Sr₄Cu(PO₄)₃ (#122) by DFT-r2SCAN => density 4.07 g/cm³, energy above competing phases 70 meV/atom, cohesive energy 5.62 eV/atom
orthorhombic AgF₂ by r2SCAN+rVV10 => density 5.94 g/cm³, cohesive energy 2.99 eV/atom; vs expt.: density 5.942 g/cm³ (293 K)
Zr₉In₄C₆ (#166) by DFT-r2SCAN => density 6.97 g/cm³, energy above competing phases 62 meV/atom, cohesive energy 6.40 eV/atom, states at Fermi level 0.26 per eV per atom
Bi₃SbS₆ (#11) by r2SCAN+rVV10 => density 6.17 g/cm³, cohesive energy 3.28 eV/atom